DFT results

reaction cyclo[C(CH3)(NCH3)N(CH3)Si]* → SiC(CH3)(NCH3)2* on Ni/Si-terminated NiSi(010) (axes b < a < c) by harmonic transition-state theory on r²SCAN+rVV10//rev-vdW-DF2 (remark: the same calculation in rev-vdW-DF2 missed its lab check on barriers; the surface itself rearranges; a pose that displaces a surface atom is lower; the barrier may be far too high, as the path may not begin at the reactant's lowest pose) -> log10 of the reverse rate constant in s⁻¹ at 300 °C 7.1
SiH₄* → SiH₃* + H*, Ru(0001), 3.1 Me-amd nm⁻² precoverage, 1.59 nm² cell, Me-amd: N,N'-dimethylacetamidinate by harmonic transition-state theory on RPBE//rev-vdW-DF2 -> lg(k_rev/s⁻¹) at 300 °C, site-normalised, unit coverages 3.3
the reaction BH3* + F* → BH2* + HF* on Mo(321) precovered with 10.8 F per nm², 1.11 nm² cell by harmonic transition-state theory on r²SCAN+rVV10//rev-vdW-DF2 (remark: the same calculation in rev-vdW-DF2 missed its lab check on clean surfaces' barriers) -> lg(k_rev/s⁻¹) at 300 °C, site-normalised, unit coverages 9.4
the reaction BH2OC(CH3)(CHC(CH3)(O))* → BHOC(CH3)(CHC(CH3)(O))* + H* on Rh(100) by harmonic transition-state theory on RPBE//rev-vdW-DF2 (remark: a bond is so stretched that an adsorbate may be little more than its pieces) -> lg(k_rev/s⁻¹) at 300 °C, site-normalised, unit coverages 7.0
CF₃CHO(a) → CF₃CO(a) + H(a) on the Ir(111) surface with a preadsorbed nitrogen density of 3.9 atoms/nm², 1.03 nm² cell by harmonic transition-state theory on RPBE//rev-vdW-DF2 -> lg(k_rev/s⁻¹) at 300 °C, site-normalised, unit coverages 6.1
detachment of the CCHCHCHCH ring from Pt(cyclo[CCHCHCHCH])* on Pt(111), with both the ring and Pt remaining adsorbed by harmonic transition-state theory on optB88-vdW//rev-vdW-DF2 (remark: the same calculation in rev-vdW-DF2 missed its lab check on barriers; the saddle has no imaginary mode on a rigid slab) -> lg(k_rev/s⁻¹) at 300 °C, site-normalised, unit coverages 11.1
surface reaction SiH₂Cl₂* → SiH₂Cl* + Cl* over Si-terminated NiSi₂(111) with a preadsorbed Cl density of 8.7 per nm², 1.15 nm² cell by harmonic transition-state theory on r²SCAN+rVV10//rev-vdW-DF2 (remark: the same calculation in rev-vdW-DF2 missed its lab check on clean surfaces' barriers; the surface itself rearranges; the layer rearranges into a higher form than its reference, and a lower one may exist; the barrier may be too high, as the path starts above the reactants' lowest state) -> lg(k_rev/s⁻¹) at 300 °C, site-normalised, unit coverages -0.6
WO₂(ads) → WO(ads) + O(ads) on tetragonal WSi₂(112) (Si termination, Si precoverage 16.9 nm⁻²), 1.24 nm² cell by harmonic transition-state theory on rev-vdW-DF2 (remark: this method missed its lab check on clean surfaces' barriers; the surface itself rearranges; the layer rearranges into a lower form than its reference; the layer has a lower arrangement that the search missed) -> lg(k_rev/s⁻¹) at 300 °C, site-normalised, unit coverages 3.4